* RhNb$_{2}$S$_{6}$, neutral missing S atom (v$_{S}$) (site 1 of 3) in a sheet, 45-atom cell, μ$_{i}$ = μ$_{i}$(pure element): r2SCAN+SOC E$_{form}$ 1.88 eV
* FeIr3 (P4/mmm), Sb substituting for Ir (site 2 of 2), 1 in 24: HSE06 hybrid DFT (remark: doubtful: it includes the strain energy of another functional's geometry) substitution energy -0.35 eV
* rhombohedral Bi$_{2}$CuRb$_{2}$Cs$_{3}$ (R$\bar{3}$m): PET-OMat-S (machine-learned potential) C$_{44}$ 2.51 GPa, frequency of the highest optical mode at Γ in the computed cell 176.5 cm^-1, Poisson's ratio (Hill) 0.316, polycrystalline longitudinal sound velocity 1.917 km/s, transverse sound velocity v$_{t}$ of the polycrystalline aggregate 0.994 km/s, Θ$_{D}$ (elastic) 92.39 K
* triclinic Zn$_{3}$As$_{2}$O$_{8}$ (P$\bar{1}$): PBEsol+U hole effective mass (harmonic mean over directions) 1.985 m₀, G$_{VRH}$ 31.69 GPa, E$_{VRH}$ 83.53 GPa, frequency of the highest optical mode at Γ in the computed cell 832.5 cm^-1, Poisson's ratio (Hill) 0.318, polycrystalline longitudinal sound velocity 4.892 km/s
* trigonal NbTaTi$_{2}$C$_{2}$ (P3m1): PET-OMat-S (machine-learned potential) incompressibility 172 GPa
* tetragonal Pd$_{2}$Pt$_{2}$Ca$_{2}$P$_{3}$ (I$\bar{4}$m2): DFT (PBEsol) cell length a 4.084 angstrom, lattice constant c 18.87 angstrom, theoretical density 8.187 g cm⁻³, ⟨d$_{NN}$⟩ 2.502 angstrom, shortest interatomic contact 2.291 angstrom
* cubic GaFeMnV (F$\bar{4}$3m): PET-OMat-S (machine-learned potential) (remark: without LO-TO splitting) highest phonon wavenumber at q = 0 (without LO–TO splitting) 266 cm^-1
* orthorhombic CuAu (Pmma), substitutional Ga on the Au site (Ga$_{Au}$), substituted fraction x = 1/16: HSE06 hybrid DFT substitution energy -0.25 eV
* tetragonal VNbB (I4/mmm), (100) face, film 4.9 angstroms in thickness: HSE06 hybrid DFT theoretical E$_{g}$ 0.00 eV
* orthorhombic VTi$_{2}$Si$_{2}$Ge (Cmmm), (010) face, film 12.8 angstroms in thickness: optPBE-vdW (remark: doubtful: it includes the strain energy of another functional's geometry) γ$_{surf}$ 1.10 J/m2
* Pd5Ag (Cmmm): PET-OMat-S (machine-learned potential) heat of formation -0.02 eV per atom
* tetragonal Au$_{8}$V (I4/mmm), (001) face, film 8.0 angstroms in thickness: HSE06 hybrid DFT (remark: not the ground state) WF 4.57 eV
* tetragonal Al$_{2}$SiS (I$\bar{4}$2d): DFT (PBEsol) incompressibility 69 GPa
* hexagonal In$_{2}$Pt$_{3}$ (P6$_{3}$/mmc), substitutional Ta on the In site (Ta$_{In}$) (site 2 of 3), substituted fraction x = 1/16: r2SCAN meta-GGA cell length a 5.609 angstrom, lattice constant c 13.82 angstrom, mean distance between the dopant and its 6 nearest neighbours 2.654 angstrom, change in cell volume per atom -0.146 %
* orthorhombic SnMo$_{2}$V$_{3}$ (Cmmm): r2SCAN meta-GGA V/N 15.2 Å^3/atom
* orthorhombic AlCr (Pnma): r2SCAN meta-GGA net spin moment 0.00 Bohr magnetons per atom